Relaxed structures from a DFT study of these cases:
- tricarbonyl(trimethylenemethane)ruthenium adsorbed on a full inhibitor layer of benzaldehyde (bound by benzaldehyde → benzaldehyde*; 2.2 per nm²) on bare TiN(100)
- the reaction [C7H6O]* + Ru(tmm)(CO)3 → [C7H6O]Ru(tmm)(CO)2* + CO (Ru(tmm)(CO)3 = tricarbonyl(trimethylenemethane)ruthenium) at a full inhibitor layer of benzaldehyde (bound by benzaldehyde → benzaldehyde*; 2.2 per nm²) on bare TiN(100)
- tricarbonyl(trimethylenemethane)ruthenium adsorbed on a full inhibitor layer of benzaldehyde (bound by benzaldehyde → benzaldehyde*; 2.2 per nm²), less one molecule per cell, on bare TiN(100)
- the reaction Ru(tmm)(CO)3 → Ru(tmm)(CO)2* + CO* (Ru(tmm)(CO)3 = tricarbonyl(trimethylenemethane)ruthenium) at a full inhibitor layer of benzaldehyde (bound by benzaldehyde → benzaldehyde*; 2.2 per nm²), less one molecule per cell, on bare TiN(100)
- the reaction [C7H6O]* + Ru(tmm)(CO)3 → [C7H6O]Ru(tmm)(CO)2* + CO (Ru(tmm)(CO)3 = tricarbonyl(trimethylenemethane)ruthenium) at a full inhibitor layer of benzaldehyde (bound by benzaldehyde → benzaldehyde*; 2.2 per nm²), less one molecule per cell, on bare TiN(100)

They can include metastable forms and reference structures, such as a clean host or a free molecule. Learned potentials proposed many of the starting structures, and made any amorphous part.

A slab (C34H30N80O6RuTi80, net moment 1.2 μB), relaxed in r2SCAN+rVV10 with the first 80 atoms held:
231
Lattice="13.3585 0 0 0 13.3585 0 0 0 27.5" pbc="T T F"
N 0 0 6
N 6.679 0 6
Ti 4.676 0.668 6
Ti 11.355 0.668 6
N 2.672 1.336 6
N 9.351 1.336 6
Ti 0.668 2.004 6
Ti 7.347 2.004 6
N 5.343 2.672 6
N 12.023 2.672 6
Ti 3.34 3.34 6
Ti 10.019 3.34 6
N 1.336 4.008 6
N 8.015 4.008 6
Ti 6.011 4.676 6
Ti 12.691 4.676 6
N 4.008 5.343 6
N 10.687 5.343 6
Ti 2.004 6.011 6
Ti 8.683 6.011 6
N 0 6.679 6
N 6.679 6.679 6
Ti 4.676 7.347 6
Ti 11.355 7.347 6
N 2.672 8.015 6
N 9.351 8.015 6
Ti 0.668 8.683 6
Ti 7.347 8.683 6
N 5.343 9.351 6
N 12.023 9.351 6
Ti 3.34 10.019 6
Ti 10.019 10.019 6
N 1.336 10.687 6
N 8.015 10.687 6
Ti 6.011 11.355 6
Ti 12.691 11.355 6
N 4.008 12.023 6
N 10.687 12.023 6
Ti 2.004 12.691 6
Ti 8.683 12.691 6
Ti 0 0 8.112
Ti 6.679 0 8.112
N 4.676 0.668 8.112
N 11.355 0.668 8.112
Ti 2.672 1.336 8.112
Ti 9.351 1.336 8.112
N 0.668 2.004 8.112
N 7.347 2.004 8.112
Ti 5.343 2.672 8.112
Ti 12.023 2.672 8.112
N 3.34 3.34 8.112
N 10.019 3.34 8.112
Ti 1.336 4.008 8.112
Ti 8.015 4.008 8.112
N 6.011 4.676 8.112
N 12.691 4.676 8.112
Ti 4.008 5.343 8.112
Ti 10.687 5.343 8.112
N 2.004 6.011 8.112
N 8.683 6.011 8.112
Ti 0 6.679 8.112
Ti 6.679 6.679 8.112
N 4.676 7.347 8.112
N 11.355 7.347 8.112
Ti 2.672 8.015 8.112
Ti 9.351 8.015 8.112
N 0.668 8.683 8.112
N 7.347 8.683 8.112
Ti 5.343 9.351 8.112
Ti 12.023 9.351 8.112
N 3.34 10.019 8.112
N 10.019 10.019 8.112
Ti 1.336 10.687 8.112
Ti 8.015 10.687 8.112
N 6.011 11.355 8.112
N 12.691 11.355 8.112
Ti 4.008 12.023 8.112
Ti 10.687 12.023 8.112
N 2.004 12.691 8.112
N 8.683 12.691 8.112
N 0.006 0 10.25
N 6.683 -0.001 10.243
Ti 4.663 0.646 10.221
Ti 11.356 0.648 10.236
N 2.672 1.337 10.238
N 9.354 1.34 10.243
Ti 0.672 2.008 10.198
Ti 7.345 1.994 10.23
N 5.34 2.671 10.24
N 12.021 2.667 10.243
Ti 3.33 3.347 10.211
Ti 10.03 3.362 10.225
N 1.331 4.014 10.244
N 8.008 4.003 10.243
Ti 5.996 4.703 10.245
Ti 12.685 4.68 10.225
Ti 2.018 6.004 10.227
Ti 8.688 5.999 10.231
N 0 6.68 10.245
Ti 4.664 7.327 10.247
Ti 11.339 7.331 10.232
N 2.671 8.02 10.244
N 9.35 8.018 10.25
Ti 0.665 8.686 10.229
Ti 7.345 8.663 10.236
N 5.347 9.348 10.242
N 12.023 9.348 10.25
Ti 3.353 10.033 10.212
Ti 10.043 10.039 10.225
N 1.331 10.691 10.236
N 8.014 10.68 10.247
Ti 5.996 11.375 10.228
Ti 12.673 11.368 10.228
Ti 2.016 12.692 10.232
Ti 8.697 12.68 10.215
N 4.003 5.339 10.284
N 10.687 5.342 10.264
N 6.679 6.678 10.253
N 4.007 12.022 10.267
N 10.688 12.025 10.264
Ti 9.342 1.33 12.234
N 0.665 1.998 12.243
Ti 5.352 2.675 12.22
Ti 8.015 3.998 12.243
Ti 13.346 6.693 12.233
Ti 9.353 8.004 12.249
Ti 5.355 9.363 12.228
Ti 1.34 10.687 12.217
Ti 8.028 10.678 12.238
Ti 0.008 0.024 12.306
N 4.673 0.683 12.334
Ti 2.66 1.339 12.286
Ti 12.033 2.672 12.256
N 3.344 3.308 12.257
N 10.009 3.31 12.317
Ti 1.315 3.99 12.336
N 8.679 6.012 12.334
N 1.987 6.051 12.297
Ti 6.662 6.683 12.306
Ti 2.673 8.028 12.277
Ti 12.023 9.349 12.29
N 3.34 10.018 12.304
N 10.017 10.008 12.309
N 6.03 11.343 12.342
N 12.712 11.362 12.34
N 2.004 12.678 12.335
N 8.673 12.692 12.329
Ti 6.682 13.351 12.269
N 11.351 0.678 12.365
N 7.345 2.003 12.378
N 6.001 4.66 12.401
N 12.699 4.686 12.355
Ti 3.971 5.299 12.434
Ti 10.698 5.328 12.445
N 4.667 7.351 12.38
N 11.35 7.351 12.364
N 0.666 8.694 12.36
N 7.352 8.691 12.378
Ti 10.7 12.057 12.449
Ti 3.996 12.028 12.463
H 5.734 0.499 14.425
O 3.414 4.8 14.444
O 10.519 5.016 14.396
O 4.097 11.916 14.385
O 10.606 11.934 14.39
C 2.089 4.463 14.539
H 8.473 4.927 14.567
O 6.729 6.747 14.663
O 2.687 8.392 14.652
H 12.53 10.388 14.686
C 2.337 1.955 14.836
C 1.577 3.183 14.804
H 1.416 5.295 14.763
C 0.282 0.621 14.909
C 1.688 0.728 14.918
H 3.416 2.009 14.949
H 7.861 1.624 15.049
C 12.894 1.822 15.04
C 0.15 3.051 14.99
C 9.444 4.662 15.012
C 11.939 9.54 15.02
C 9.945 10.98 14.988
H 2.291 13.19 15.003
C 6.424 0.038 15.13
H 12.919 3.958 15.081
H 13.158 13.025 15.101
H 11.823 1.764 15.221
C 5.738 6.451 15.214
C 3.265 7.557 15.236
H 0.257 8.216 15.199
H 8.889 11.144 15.221
C 10.561 9.752 15.304
C 12.552 8.338 15.373
C 4.845 11.509 15.366
C 7.579 0.693 15.533
C 6.015 12.193 15.768
C 9.826 8.687 15.879
H 4.528 10.613 15.907
Ru 4.109 6.126 16.031
C 11.819 7.319 15.969
H 8.768 8.826 16.079
H 12.298 6.388 16.247
C 10.45 7.504 16.214
H 7.265 3.956 16.344
C 9.42 4.069 16.306
C 8.356 0.192 16.575
H 11.555 4.044 16.604
H 9.879 6.709 16.677
C 6.805 11.714 16.841
H 9.253 0.713 16.884
C 8.176 3.767 16.905
C 10.596 3.808 17.043
H 4.093 3.538 17.229
C 7.945 12.386 17.234
H 1.938 4.75 17.277
H 6.5 10.807 17.353
C 4.588 4.466 17.496
C 2.479 5.653 17.534
H 5.631 4.406 17.773
H 1.885 6.511 17.825
C 3.815 5.544 18.013
C 4.524 6.798 18.072
H 8.539 11.999 18.055
C 8.116 3.226 18.174
C 10.523 3.267 18.313
H 5.575 6.781 18.334
H 3.979 7.685 18.372
H 7.156 2.98 18.612
C 9.288 2.972 18.89
H 11.437 3.072 18.863
H 9.237 2.544 19.884

A slab (C28H24N80O6RuTi80, net moment 0.1 μB), relaxed in r2SCAN+rVV10 with the first 80 atoms held:
219
Lattice="13.3585 0 0 0 13.3585 0 0 0 27.5" pbc="T T F"
N 0 0 6
N 6.679 0 6
Ti 4.676 0.668 6
Ti 11.355 0.668 6
N 2.672 1.336 6
N 9.351 1.336 6
Ti 0.668 2.004 6
Ti 7.347 2.004 6
N 5.343 2.672 6
N 12.023 2.672 6
Ti 3.34 3.34 6
Ti 10.019 3.34 6
N 1.336 4.008 6
N 8.015 4.008 6
Ti 6.011 4.676 6
Ti 12.691 4.676 6
N 4.008 5.343 6
N 10.687 5.343 6
Ti 2.004 6.011 6
Ti 8.683 6.011 6
N 0 6.679 6
N 6.679 6.679 6
Ti 4.676 7.347 6
Ti 11.355 7.347 6
N 2.672 8.015 6
N 9.351 8.015 6
Ti 0.668 8.683 6
Ti 7.347 8.683 6
N 5.343 9.351 6
N 12.023 9.351 6
Ti 3.34 10.019 6
Ti 10.019 10.019 6
N 1.336 10.687 6
N 8.015 10.687 6
Ti 6.011 11.355 6
Ti 12.691 11.355 6
N 4.008 12.023 6
N 10.687 12.023 6
Ti 2.004 12.691 6
Ti 8.683 12.691 6
Ti 0 0 8.112
Ti 6.679 0 8.112
N 4.676 0.668 8.112
N 11.355 0.668 8.112
Ti 2.672 1.336 8.112
Ti 9.351 1.336 8.112
N 0.668 2.004 8.112
N 7.347 2.004 8.112
Ti 5.343 2.672 8.112
Ti 12.023 2.672 8.112
N 3.34 3.34 8.112
N 10.019 3.34 8.112
Ti 1.336 4.008 8.112
Ti 8.015 4.008 8.112
N 6.011 4.676 8.112
N 12.691 4.676 8.112
Ti 4.008 5.343 8.112
Ti 10.687 5.343 8.112
N 2.004 6.011 8.112
N 8.683 6.011 8.112
Ti 0 6.679 8.112
Ti 6.679 6.679 8.112
N 4.676 7.347 8.112
N 11.355 7.347 8.112
Ti 2.672 8.015 8.112
Ti 9.351 8.015 8.112
N 0.668 8.683 8.112
N 7.347 8.683 8.112
Ti 5.343 9.351 8.112
Ti 12.023 9.351 8.112
N 3.34 10.019 8.112
N 10.019 10.019 8.112
Ti 1.336 10.687 8.112
Ti 8.015 10.687 8.112
N 6.011 11.355 8.112
N 12.691 11.355 8.112
Ti 4.008 12.023 8.112
Ti 10.687 12.023 8.112
N 2.004 12.691 8.112
N 8.683 12.691 8.112
Ti 11.333 0.647 10.227
Ti 4.67 0.654 10.245
N 2.677 1.337 10.24
N 9.351 1.339 10.239
Ti 0.682 2.004 10.226
Ti 7.356 2.005 10.202
N 5.343 2.668 10.246
N 12.021 2.665 10.235
Ti 3.343 3.339 10.244
Ti 10.008 3.352 10.208
N 1.327 4.007 10.242
N 8.01 4.01 10.246
Ti 6.01 4.679 10.234
Ti 12.662 4.69 10.23
N 4.007 5.342 10.235
Ti 2.006 5.998 10.235
Ti 8.704 5.993 10.213
N 6.684 6.68 10.241
N 13.357 6.677 10.248
Ti 4.667 7.348 10.224
Ti 11.347 7.331 10.229
N 2.666 8.019 10.246
N 9.35 8.02 10.245
Ti 0.655 8.68 10.232
Ti 7.339 8.69 10.231
N 12.023 9.344 10.25
N 5.346 9.354 10.245
Ti 3.365 10.036 10.227
Ti 10.047 10.04 10.226
N 1.337 10.685 10.242
N 8.016 10.689 10.242
Ti 5.996 11.37 10.23
Ti 12.672 11.354 10.223
Ti 2.029 12.688 10.219
Ti 8.694 12.689 10.23
N 0.003 13.356 10.24
N 6.684 0.002 10.257
N 10.684 5.341 10.276
N 4.012 12.024 10.273
N 10.687 12.023 10.266
N 7.345 2.008 12.249
Ti 12.024 2.666 12.213
N 10.027 3.314 12.243
Ti 1.337 4.003 12.236
Ti 6.671 6.693 12.226
Ti 13.338 6.679 12.246
Ti 2.665 8.008 12.238
Ti 9.359 8.012 12.235
Ti 1.351 10.681 12.226
Ti 8.027 10.685 12.228
Ti 13.354 13.357 12.223
Ti 6.686 0.033 12.313
Ti 2.668 1.323 12.271
Ti 9.342 1.338 12.293
Ti 5.353 2.682 12.258
Ti 7.992 3.992 12.336
Ti 4.013 5.354 12.272
N 8.67 6.048 12.284
Ti 5.341 9.338 12.281
Ti 12.031 9.351 12.29
N 3.334 10.005 12.33
N 10.016 10.007 12.319
N 6.037 11.362 12.345
N 12.714 11.356 12.341
N 1.988 12.686 12.331
N 8.683 12.682 12.321
N 4.682 0.676 12.369
N 11.362 0.679 12.378
N 0.661 2.003 12.381
N 3.336 3.337 12.379
N 6.015 4.691 12.368
N 12.678 4.666 12.392
N 1.989 6.01 12.384
N 11.339 7.33 12.366
N 4.671 7.351 12.361
N 0.675 8.681 12.383
N 7.358 8.687 12.382
Ti 10.701 12.042 12.44
Ti 10.665 5.307 12.526
Ti 4.029 12.036 12.457
O 10.174 4.928 14.383
O 3.923 11.889 14.399
O 10.615 11.924 14.412
H 5.862 10.323 14.53
C 8.889 4.608 14.6
O 3.936 5.27 14.608
O 2.584 1.158 14.671
H 12.538 10.309 14.686
C 9.1 2.091 14.8
C 8.349 3.334 14.808
H 8.223 5.453 14.811
C 7.044 0.758 14.902
C 8.453 0.869 14.885
H 10.18 2.139 14.898
H 9.07 13.341 14.947
C 6.924 3.193 15.045
C 5.329 9.528 15.048
C 11.92 9.479 15.018
C 6.312 1.964 15.084
H 0.174 4.963 15.057
H 0.175 8.07 15.106
H 6.989 8.177 15.058
C 9.981 10.998 15.075
H 6.569 13.161 15.112
H 13.063 3.2 15.211
H 6.344 4.096 15.207
C 3.372 11.015 15.187
H 5.247 1.905 15.295
C 3.292 4.654 15.34
C 12.479 8.236 15.316
C 2.476 2.03 15.417
C 5.978 8.353 15.413
C 10.561 9.744 15.35
H 8.96 11.205 15.424
C 4.014 9.804 15.522
C 0.215 4.054 15.644
H 2.386 11.245 15.608
C 11.706 7.226 15.873
C 9.797 8.703 15.931
H 12.12 6.25 16.074
C 5.356 7.423 16.238
C 10.357 7.468 16.169
H 8.764 8.902 16.2
C 3.391 8.832 16.345
Ru 2.237 3.575 16.48
H 5.873 6.515 16.527
H 9.758 6.673 16.597
C 4.054 7.677 16.698
H 2.389 9.024 16.717
H 1.12 6.151 17.022
C 0.318 4.136 17.07
H 13.352 2.009 17.329
H 3.567 6.954 17.344
C 1.125 5.209 17.558
C 0.492 2.883 17.729
C 3.599 3.243 17.806
O 4.386 3.045 18.607
H 1.34 5.262 18.618
H 0.698 2.873 18.792

A slab (C28H24N80O6RuTi80, net moment 0.1 μB), relaxed in r2SCAN+rVV10 with the first 80 atoms held:
219
Lattice="13.3585 0 0 0 13.3585 0 0 0 27.5" pbc="T T F"
N 0 0 6
N 6.679 0 6
Ti 4.676 0.668 6
Ti 11.355 0.668 6
N 2.672 1.336 6
N 9.351 1.336 6
Ti 0.668 2.004 6
Ti 7.347 2.004 6
N 5.343 2.672 6
N 12.023 2.672 6
Ti 3.34 3.34 6
Ti 10.019 3.34 6
N 1.336 4.008 6
N 8.015 4.008 6
Ti 6.011 4.676 6
Ti 12.691 4.676 6
N 4.008 5.343 6
N 10.687 5.343 6
Ti 2.004 6.011 6
Ti 8.683 6.011 6
N 0 6.679 6
N 6.679 6.679 6
Ti 4.676 7.347 6
Ti 11.355 7.347 6
N 2.672 8.015 6
N 9.351 8.015 6
Ti 0.668 8.683 6
Ti 7.347 8.683 6
N 5.343 9.351 6
N 12.023 9.351 6
Ti 3.34 10.019 6
Ti 10.019 10.019 6
N 1.336 10.687 6
N 8.015 10.687 6
Ti 6.011 11.355 6
Ti 12.691 11.355 6
N 4.008 12.023 6
N 10.687 12.023 6
Ti 2.004 12.691 6
Ti 8.683 12.691 6
Ti 0 0 8.112
Ti 6.679 0 8.112
N 4.676 0.668 8.112
N 11.355 0.668 8.112
Ti 2.672 1.336 8.112
Ti 9.351 1.336 8.112
N 0.668 2.004 8.112
N 7.347 2.004 8.112
Ti 5.343 2.672 8.112
Ti 12.023 2.672 8.112
N 3.34 3.34 8.112
N 10.019 3.34 8.112
Ti 1.336 4.008 8.112
Ti 8.015 4.008 8.112
N 6.011 4.676 8.112
N 12.691 4.676 8.112
Ti 4.008 5.343 8.112
Ti 10.687 5.343 8.112
N 2.004 6.011 8.112
N 8.683 6.011 8.112
Ti 0 6.679 8.112
Ti 6.679 6.679 8.112
N 4.676 7.347 8.112
N 11.355 7.347 8.112
Ti 2.672 8.015 8.112
Ti 9.351 8.015 8.112
N 0.668 8.683 8.112
N 7.347 8.683 8.112
Ti 5.343 9.351 8.112
Ti 12.023 9.351 8.112
N 3.34 10.019 8.112
N 10.019 10.019 8.112
Ti 1.336 10.687 8.112
Ti 8.015 10.687 8.112
N 6.011 11.355 8.112
N 12.691 11.355 8.112
Ti 4.008 12.023 8.112
Ti 10.687 12.023 8.112
N 2.004 12.691 8.112
N 8.683 12.691 8.112
Ti 11.335 0.648 10.23
Ti 4.674 0.656 10.248
N 2.677 1.336 10.239
N 9.351 1.339 10.239
Ti 0.681 2.006 10.225
Ti 7.351 2.001 10.201
N 5.343 2.669 10.248
N 12.02 2.665 10.236
Ti 3.341 3.326 10.24
Ti 10.01 3.349 10.211
N 1.328 4.008 10.24
N 8.012 4.009 10.237
Ti 6.018 4.675 10.228
Ti 12.661 4.688 10.239
N 4.005 5.342 10.242
Ti 1.993 6.005 10.226
Ti 8.704 5.996 10.215
N 6.683 6.679 10.24
Ti 11.351 7.329 10.236
Ti 4.671 7.359 10.217
N 2.667 8.019 10.247
N 9.352 8.02 10.245
Ti 0.655 8.679 10.238
Ti 7.339 8.689 10.228
N 5.347 9.358 10.242
Ti 3.364 10.034 10.225
Ti 10.048 10.039 10.23
N 1.338 10.687 10.244
N 8.016 10.69 10.243
Ti 5.993 11.37 10.236
Ti 12.672 11.352 10.223
Ti 2.034 12.695 10.225
Ti 8.692 12.693 10.231
N 0.005 13.356 10.238
N 6.683 0 10.256
N 10.683 5.34 10.281
N 13.354 6.677 10.251
N 12.023 9.343 10.251
N 4.012 12.025 10.276
N 10.687 12.024 10.266
N 7.343 2.008 12.235
Ti 12.03 2.666 12.223
N 10.026 3.311 12.245
Ti 1.337 4.008 12.232
Ti 4.007 5.348 12.234
Ti 6.664 6.689 12.229
Ti 2.67 8.004 12.247
Ti 9.358 8.009 12.236
Ti 1.352 10.68 12.228
Ti 8.027 10.688 12.229
Ti 0 13.353 12.217
Ti 6.682 0.033 12.332
Ti 2.678 1.334 12.279
Ti 9.34 1.338 12.295
Ti 5.357 2.69 12.273
Ti 7.99 3.999 12.312
N 8.667 6.042 12.295
Ti 13.339 6.674 12.258
N 4.666 7.346 12.348
Ti 5.348 9.335 12.286
Ti 12.031 9.351 12.295
N 3.338 10.006 12.308
N 10.017 10.008 12.322
N 12.714 11.356 12.344
N 1.989 12.689 12.342
N 8.685 12.681 12.321
N 4.678 0.673 12.369
N 11.363 0.677 12.378
N 0.665 2.002 12.365
N 3.339 3.353 12.392
N 6.006 4.696 12.371
N 12.68 4.665 12.409
N 2.001 6.009 12.374
N 11.336 7.328 12.366
N 0.677 8.681 12.384
N 7.361 8.688 12.366
N 6.037 11.365 12.354
Ti 10.703 12.043 12.444
Ti 10.65 5.299 12.531
Ti 4.027 12.035 12.466
O 10.127 4.874 14.4
O 3.878 11.84 14.419
O 10.613 11.951 14.424
O 2.633 1.35 14.641
C 8.838 4.554 14.604
H 12.382 1.637 14.743
H 12.537 10.327 14.689
H 5.892 10.373 14.688
C 6.913 0.722 14.835
C 8.994 2.024 14.768
C 8.273 3.287 14.779
H 8.172 5.403 14.8
C 8.323 0.815 14.851
H 10.068 2.038 14.897
C 5.332 9.48 14.946
H 8.926 13.279 14.929
C 6.201 1.95 15.013
C 6.839 3.165 14.997
H 11.83 3.39 15.029
H 0.152 8.064 15.033
H 7.051 8.201 14.982
C 11.912 9.493 14.996
C 3.297 10.858 15.05
C 9.98 11.017 15.081
H 6.419 13.142 15.073
H 5.135 1.911 15.217
H 6.269 4.073 15.166
C 5.986 8.27 15.178
C 12.461 8.237 15.25
C 3.948 9.625 15.264
C 10.555 9.757 15.335
C 1.98 1.944 15.385
C 12.312 2.492 15.411
O 1.166 5.7 15.415
H 2.265 10.998 15.398
H 8.963 11.224 15.44
C 5.297 7.165 15.665
C 3.263 8.481 15.749
C 1.085 4.64 15.846
C 11.681 7.212 15.769
H 5.817 6.235 15.861
H 12.095 6.225 15.918
C 3.926 7.285 15.94
C 9.786 8.704 15.887
H 2.209 8.564 16
C 10.336 7.456 16.082
H 8.758 8.903 16.171
H 3.385 6.434 16.332
Ru 0.823 2.885 16.545
H 9.729 6.653 16.483
H 13.081 0.243 16.612
C 12.225 2.223 16.817
C 13 1.108 17.259
H 11.795 4.289 17.298
C 12.277 3.384 17.645
C 2.015 3.022 18.053
H 13.094 0.922 18.322
H 12.356 3.26 18.718
O 2.699 3.095 18.964

A slab (C28H24N80O6RuTi80), relaxed in r2SCAN+rVV10 with the first 80 atoms held:
219
Lattice="13.3585 0 0 0 13.3585 0 0 0 27.5" pbc="T T F"
N 0 0 6
N 6.679 0 6
Ti 4.676 0.668 6
Ti 11.355 0.668 6
N 2.672 1.336 6
N 9.351 1.336 6
Ti 0.668 2.004 6
Ti 7.347 2.004 6
N 5.343 2.672 6
N 12.023 2.672 6
Ti 3.34 3.34 6
Ti 10.019 3.34 6
N 1.336 4.008 6
N 8.015 4.008 6
Ti 6.011 4.676 6
Ti 12.691 4.676 6
N 4.008 5.343 6
N 10.687 5.343 6
Ti 2.004 6.011 6
Ti 8.683 6.011 6
N 0 6.679 6
N 6.679 6.679 6
Ti 4.676 7.347 6
Ti 11.355 7.347 6
N 2.672 8.015 6
N 9.351 8.015 6
Ti 0.668 8.683 6
Ti 7.347 8.683 6
N 5.343 9.351 6
N 12.023 9.351 6
Ti 3.34 10.019 6
Ti 10.019 10.019 6
N 1.336 10.687 6
N 8.015 10.687 6
Ti 6.011 11.355 6
Ti 12.691 11.355 6
N 4.008 12.023 6
N 10.687 12.023 6
Ti 2.004 12.691 6
Ti 8.683 12.691 6
Ti 0 0 8.112
Ti 6.679 0 8.112
N 4.676 0.668 8.112
N 11.355 0.668 8.112
Ti 2.672 1.336 8.112
Ti 9.351 1.336 8.112
N 0.668 2.004 8.112
N 7.347 2.004 8.112
Ti 5.343 2.672 8.112
Ti 12.023 2.672 8.112
N 3.34 3.34 8.112
N 10.019 3.34 8.112
Ti 1.336 4.008 8.112
Ti 8.015 4.008 8.112
N 6.011 4.676 8.112
N 12.691 4.676 8.112
Ti 4.008 5.343 8.112
Ti 10.687 5.343 8.112
N 2.004 6.011 8.112
N 8.683 6.011 8.112
Ti 0 6.679 8.112
Ti 6.679 6.679 8.112
N 4.676 7.347 8.112
N 11.355 7.347 8.112
Ti 2.672 8.015 8.112
Ti 9.351 8.015 8.112
N 0.668 8.683 8.112
N 7.347 8.683 8.112
Ti 5.343 9.351 8.112
Ti 12.023 9.351 8.112
N 3.34 10.019 8.112
N 10.019 10.019 8.112
Ti 1.336 10.687 8.112
Ti 8.015 10.687 8.112
N 6.011 11.355 8.112
N 12.691 11.355 8.112
Ti 4.008 12.023 8.112
Ti 10.687 12.023 8.112
N 2.004 12.691 8.112
N 8.683 12.691 8.112
N 0.004 0.006 10.249
Ti 4.675 0.65 10.246
N 9.361 1.339 10.246
Ti 7.352 2.002 10.192
N 5.339 2.666 10.247
Ti 3.323 3.333 10.232
Ti 10.018 3.346 10.219
N 1.332 4.008 10.226
N 8.013 4.008 10.231
Ti 6.015 4.671 10.23
Ti 12.676 4.674 10.245
N 4.003 5.342 10.244
Ti 1.983 5.979 10.236
Ti 8.697 5.996 10.203
N 6.679 6.679 10.235
Ti 11.346 7.319 10.223
Ti 4.668 7.359 10.212
N 2.664 8.015 10.247
N 9.349 8.02 10.238
Ti 0.656 8.687 10.232
Ti 7.334 8.689 10.224
N 12.022 9.343 10.245
N 5.346 9.356 10.238
Ti 3.369 10.046 10.217
Ti 10.047 10.041 10.218
N 1.339 10.688 10.24
N 8.018 10.69 10.239
Ti 6 11.367 10.227
Ti 12.676 11.374 10.23
Ti 8.693 12.698 10.231
N 6.684 0 10.251
Ti 11.369 0.645 10.27
N 2.672 1.334 10.267
Ti 0.671 2.009 10.258
N 12.023 2.664 10.267
N 10.682 5.338 10.277
N 13.352 6.676 10.252
N 4.01 12.026 10.272
N 10.686 12.028 10.273
Ti 1.998 12.699 10.255
N 7.345 2.006 12.227
Ti 4.011 5.36 12.242
Ti 6.664 6.689 12.224
Ti 13.335 6.676 12.249
Ti 2.668 8.001 12.239
Ti 9.349 8.017 12.223
Ti 1.363 10.663 12.224
Ti 8.024 10.684 12.223
Ti 6.677 0.037 12.321
Ti 2.71 1.313 12.301
Ti 9.344 1.331 12.304
Ti 5.359 2.692 12.277
Ti 11.996 2.703 12.289
N 3.372 3.336 12.321
N 10.018 3.32 12.263
Ti 7.98 3.989 12.306
N 2.006 6.047 12.343
N 8.654 6.049 12.265
N 4.664 7.345 12.346
Ti 5.345 9.329 12.278
Ti 12.022 9.338 12.279
N 3.337 9.999 12.314
N 10.011 10.001 12.303
N 12.689 11.311 12.295
N 6.048 11.357 12.332
N 2.038 12.677 12.334
N 8.682 12.68 12.321
N 4.684 0.67 12.384
N 11.338 0.682 12.409
N 0.672 2.006 12.39
Ti 1.357 3.996 12.352
N 6.004 4.695 12.366
N 12.663 4.694 12.361
N 11.326 7.327 12.36
N 0.671 8.678 12.385
N 7.359 8.687 12.361
Ti 13.352 13.33 12.397
Ti 10.62 5.331 12.53
Ti 4.037 12.024 12.479
Ti 10.685 12.031 12.456
C 1.958 4.016 14.434
O 10.015 4.97 14.364
O 4.022 11.777 14.399
O 10.56 11.825 14.41
C 0.223 12.548 14.356
Ru 0.859 2.255 14.58
H 11.391 3.133 14.569
C 8.743 4.604 14.58
H 12.44 10.142 14.608
H 6.042 10.172 14.61
C 6.89 0.735 14.829
C 8.951 2.064 14.799
C 8.215 3.319 14.775
H 8.052 5.429 14.79
C 8.296 0.844 14.873
H 7.035 7.917 14.919
C 6.16 1.953 14.988
H 10.014 2.086 14.986
C 6.781 3.176 14.97
C 12.344 3.369 15.033
C 5.431 9.34 14.953
C 11.818 9.336 14.981
H 8.908 13.314 14.98
C 2.365 1.27 15.136
H 6.193 4.074 15.13
H 12.519 4.434 15.102
H 0.078 7.935 15.112
C 9.912 10.899 15.064
H 6.399 13.15 15.059
H 5.096 1.901 15.193
O 2.66 4.618 15.166
C 5.996 8.086 15.19
C 3.501 10.876 15.174
H 11.786 0.75 15.323
C 12.387 8.113 15.332
C 10.475 9.633 15.338
O 0.435 11.863 15.254
C 4.103 9.615 15.382
H 8.903 11.127 15.431
H 2.556 11.104 15.667
O 3.147 0.744 15.808
C 5.258 7.072 15.785
C 12.639 1.123 15.879
H 5.704 6.102 15.971
C 11.631 7.14 15.971
C 3.374 8.569 16.002
C 9.72 8.619 15.977
C 12.807 2.517 16.084
H 12.069 6.189 16.244
C 3.935 7.325 16.186
C 10.287 7.399 16.274
H 2.361 8.768 16.338
H 8.693 8.831 16.261
H 13.08 0.443 16.595
H 3.359 6.535 16.648
C 0.679 2.909 16.679
H 0.898 3.96 16.811
H 9.695 6.632 16.76
H 1.158 2.236 17.38
